DFT results

| Formula | System | Method | Remark | Core-level As 3d5/2 binding energy (from the vacuum level of the adsorbate-free surface, calibrated to one measured line) [eV] |
|---|---|---|---|---|
| monoclinic HfO$_2$ with a fluorinated (001) face carrying bridging fluorine at an areal density of 7.6 nm⁻² | As atom (bonded to 3 H, and to Hf of the surface) of intact adsorbed AsH3, θ = 0.95 nm⁻² | r2SCAN ΔSCF on r2SCAN+rVV10 geometries | its lab check passed, but had no case like this; one of several forms of this termination; the surface is metastable, as it has a lower form; its calibration, in a metal, may not carry over | 48.93 |